Calculated properties

compound & symmetry & system & method & result \\
\hline
HfW2C2 & R-3m & neutral W-on-Hf antisite, 35-atom cell & r2SCAN-L & near-Fermi-level density of states (DOS, window half-width ≈ 0.4 eV) 0.438 states/eV per atom \\
Ca2Pt2GaSn3 & Cm & neutral Ca-on-Pt antisite (next to 3 Ca, 2 Ga and 4 Sn), 32-atom cell & HSE06 & near-Fermi-level density of states (DOS, window half-width ≈ 0.4 eV) 0.308 states/eV per atom \\
HfZrCN & No. 99 & neutral V_N defect (next to 2 Hf and 4 Zr), periodic cell with 48 atoms & r2SCAN+rVV10 & near-Fermi-level density of states (DOS, window half-width ≈ 0.4 eV) 0.215 states/eV per atom \\
ZrTi2Pt4Si4 & Imm2 & - & HISS & near-Fermi-level density of states (DOS, window half-width ≈ 0.4 eV) 0.165 states/eV per atom; alloy formation enthalpy from the Immm parent compounds Zr₃Pt₄Si₄ and Ti₃Pt₄Si₄ 24.31 meV per atom \\
MgAg5Ga6 & C2/m & neutral Mg-on-Ga antisite (site 2 of 2), 36-atom cell & r²SCAN & near-Fermi-level density of states (DOS, window half-width ≈ 0.4 eV) 0.315 states/eV per atom \\
Sr₃Al₂Sn₄ & No. 12 & Ga_Al defect, 1/6 substitution & r²SCAN & near-Fermi-level density of states (DOS, window half-width ≈ 0.4 eV) 0.176 states/eV per atom \\
Ag₅Se₄ & No. 87 & - & HSE06 & near-Fermi-level density of states (DOS, window half-width ≈ 0.4 eV) 0.358 states/eV per atom \\
Fe₂CoPd₉ & No. 123 & - & PBEsol & near-Fermi-level density of states (DOS, window half-width ≈ 0.4 eV) 1.141 states/eV per atom; near-E_F spin polarization -53.74 %; highest spin moment of any atom 3.288 μB \\
Zr3N2 & Immm & neutral Zr vacancy (site 1 of 2), 35-atom cell & LDA & near-Fermi-level density of states (DOS, window half-width ≈ 0.4 eV) 0.474 states/eV per atom \\
Y₄SiSb₂ & No. 122 & Pb_Sb defect, 1/8 substitution & PBEsol & near-Fermi-level density of states (DOS, window half-width ≈ 0.4 eV) 0.754 states/eV per atom \\
Ti3Sn & I4/mmm & - & r²SCAN & near-Fermi-level density of states (DOS, window half-width ≈ 0.4 eV) 1.123 states/eV per atom \\
Sc₂Cu₃Al & No. 194 & neutral Al_Sc defect, periodic cell with 36 atoms & HSE06 & near-Fermi-level density of states (DOS, window half-width ≈ 0.4 eV) 0.462 states/eV per atom \\
Ti3Ir2Ge3 & P-62m & Si substituting for Ge, 1 in 9 & BLYP & near-Fermi-level density of states (DOS, window half-width ≈ 0.4 eV) 0.635 states/eV per atom \\
Ru₂Co₃Ni₂ & No. 8 & - & HISS & near-Fermi-level density of states (DOS, window half-width ≈ 0.4 eV) 0.293 states/eV per atom; near-E_F spin polarization -31.87 %; highest spin moment of any atom 2.227 μB \\
InCoSb & No. 216 & - & HISS & near-Fermi-level density of states (DOS, window half-width ≈ 0.4 eV) 0.435 states/eV per atom \\
BaIr₂PdGa₄ & No. 166 & neutral V_Pd defect, periodic cell with 32 atoms & WC & near-Fermi-level density of states (DOS, window half-width ≈ 0.4 eV) 0.409 states/eV per atom \\